DFT results

PBEsol+DMFT predicts that Br(F) (2-fold site) in FeAg3F7 (space group Cmmm) (14.3% Br-doped) (remark: not the ground state) has a highest long-lived on-site d-electron moment in the paramagnetic (PM) phase of 4.764 μB and a largest instantaneous d-shell magnetic moment of 4.786 μB.